First-principles data

1. B segregated at the fcc Ir Σ5 (310)[001] symmetric tilt GB, areal solute density 1.07 atoms/nm²: DFT (r2SCAN) (remark: this method missed its lab check) segregation energy at the most stable site, relative to the most stable site in bulk Ir (negative = bound) -1.77 eV